compound  symmetry  case  method  remark  result
InGaZnO4  P2/m  Li on Zn's site next to Sn on Ga's site, Ga and Zn ordered in rows, charge 0, atom: Li with 5 O at 1.92 to 2.47 Å, part of the defect  r²SCAN ΔSCF  such values missed their lab check, which had only other elements  Li 1s core-level binding energy shift relative to substitutional Li on the Zn site in charge state -1 0.52 eV; initial-state contribution to the Li 1s core-level shift relative to substitutional Li on the Zn site in charge state -1 0.49 eV; final-state contribution to the Li 1s core-level shift relative to Li on the Zn site in charge state -1 0.03 eV
wurtzite ZnO  -  aluminum substitutional on zinc neighboring a lithium substitutional on zinc, charge 0, atom: Li with 4 O at 1.94 to 2.10 Å, part of the defect  r²SCAN ΔSCF  such values missed their lab check, which had only other elements  Li 1s core-level binding energy shift relative to substitutional Li on the Zn site in charge state -1 0.58 eV; initial-state contribution to the Li 1s core-level shift relative to substitutional Li on the Zn site in charge state -1 0.55 eV; final-state contribution to the Li 1s core-level shift relative to Li on the Zn site in charge state -1 0.03 eV
c-Si  -  gallium on a lattice site neighboring a lithium interstitial defect, charge 0, atom: Li with 1 Ga at 2.39 Å and 9 Si at 2.48 to 2.79 Å, part of the defect  HSE06 ΔSCF on r²SCAN geometries  such values missed their lab check, which had only other elements; one k-point can split like atoms by about 0.3 eV  ΔE_B(Li 1s) relative to Li_i (q = +1) -0.53 eV